DFT results

We ran r2SCAN meta-GGA on an isolated sheet of molybdenum trisulphide (MoS3) (uniaxial strain εxx = +1.5%, x ∥ shortest lattice vector) (remark: doubtful: the cells may differ in a second way, such as a distortion that only some of them made, so their differences needn't come from the stated change) and found that its VBM depth below vacuum is 6.73 eV.

When a sheet of Sb2Te3 is calculated with LAK, the VBM depth below vacuum is 5.13 eV.

When a sheet of GeS (-0.5% biaxial strain in its plane) is calculated with HSE06@PBE, the VBM depth below vacuum is 5.36 eV.

We ran GGA-PBEsol on an isolated sheet of stannous oxide (SnO) (+2% in-plane uniaxial strain perpendicular to the shortest lattice vector) and found that its VBM depth below vacuum is 5.45 eV.

When an isolated sheet of Sn2SSe (uniaxial strain εxx = +2.4%, x ∥ shortest lattice vector) is calculated with rev-vdW-DF2 (remark: doubtful), the VBM depth below vacuum is 4.51 eV.

We ran HSE06@PBE on an isolated sheet of Mo3WS8 and found that its VBM depth below vacuum is 6.02 eV.

We ran WC on an isolated sheet of lead dichloride (PbCl2) and found that its VBM depth below vacuum is 7.24 eV.

We ran GGA-PBE on a sheet of Al6Se5S and found that its VBM depth below vacuum is 5.88 eV.

We ran GGA-PBEsol on a sheet of CdGeI6 (-0.8% biaxial strain in its plane) and found that its VBM depth below vacuum is 6.01 eV.

We ran DFT-LDA on a sheet of SnSe and found that its VBM depth below vacuum is 4.63 eV.

When an isolated sheet of antimony(III) sulfide (Sb2S3) is calculated with HSE06 hybrid DFT, the VBM depth below vacuum is 5.92 eV.

We ran HSE06 hybrid DFT on an isolated sheet of SbVC2 (in-plane strain: +2.4%, biaxial) (remark: doubtful) and found that its VBM depth below vacuum is 6.10 eV.

When an isolated sheet of HfZr2S6 (+1.5% in-plane uniaxial strain perpendicular to the shortest lattice vector) is calculated with DFT-LDA, the VBM depth below vacuum is 6.51 eV.

When an isolated sheet of Si3C5 (in-plane strain: +0.8%, biaxial) is calculated with GGA-PBEsol (remark: doubtful), the VBM depth below vacuum is 4.88 eV.

When an isolated sheet of MgPb2O3 is calculated with PBE+D3(BJ), the VBM depth below vacuum is 4.55 eV.

We ran DFT-LDA on a sheet of ZrSnP2Cl2 (remark: doubtful) and found that its VBM depth below vacuum is 5.91 eV.

We ran DFT-LDA on an isolated sheet of GST124 (GeSb2Te4) (remark: doubtful) and found that its VBM depth below vacuum is 5.27 eV.

When an isolated sheet of MgZnCl4 is calculated with GGA-PBE, the VBM depth below vacuum is 7.95 eV.

We ran optB86b-vdW on an isolated sheet of Bi3SbTe6 and found that its VBM depth below vacuum is 5.45 eV.

We ran RPBE on an isolated sheet of Ge2SbAlS5 (in-plane strain: -1.6%, biaxial) (remark: doubtful) and found that its VBM depth below vacuum is 4.37 eV.

We ran DFT-LDA on a sheet of SnCdSSe (+1.6% biaxial strain in its plane) (remark: doubtful) and found that its VBM depth below vacuum is 4.86 eV.

When an isolated sheet of indium monotelluride (InTe) is calculated with HSE06@PBE, the VBM depth below vacuum is 5.77 eV.

We ran r2SCAN meta-GGA on a sheet of MnBi2Te4 and found that its VBM depth below vacuum is 5.05 eV.

We ran HSE06@PBE on an isolated sheet of GeBi2Te4 (remark: doubtful) and found that its VBM depth below vacuum is 4.85 eV.

We ran GGA-PBE on a sheet of GeBi2STe3 (+4.5% uniaxial strain in its plane, at right angles to a shortest lattice vector, other dimensions held) (remark: doubtful: the k-points may have missed a band edge, or a crossing of bands) and found that its VBM depth below vacuum is 5.36 eV.

We ran GGA-PBE on an isolated sheet of Bi2Sb4Te9 (in-plane strain: +2%, biaxial) and found that its VBM depth below vacuum is 5.22 eV.

We ran PBE+D3(BJ) on a sheet of Sb4S3Te3 (+0.5% biaxial strain in its plane) (remark: doubtful) and found that its VBM depth below vacuum is 5.93 eV.

When an isolated sheet of HfSSe is calculated with GGA-PBE, the VBM depth below vacuum is 5.81 eV.

We ran DFT-LDA on a sheet of NaBiCl4 (+2% biaxial strain in its plane) and found that its VBM depth below vacuum is 7.69 eV.

We ran HSE06@PBE on an isolated sheet of indium(I) chloride (InCl) and found that its VBM depth below vacuum is 5.79 eV.

We ran GGA-PBE on an isolated sheet of WMoS4 (in-plane strain: +2%, biaxial) and found that its VBM depth below vacuum is 5.71 eV.

When a sheet of GeS2 (+1.6% biaxial strain in its plane) is calculated with GGA-PBE, the VBM depth below vacuum is 5.80 eV.